Simulation summary

SrICl (Pnma, orthorhombic), gap: HSE06, wavelength: 589, thickness: 500 | r2SCAN+rVV10 with independent particles and HSE06's gap, at 589 nm | n at 589 nm (for ħω < direct Eg): 1.88 | optical birefringence at λ = 589 nm (provided ħω is below the direct bandgap): 0.017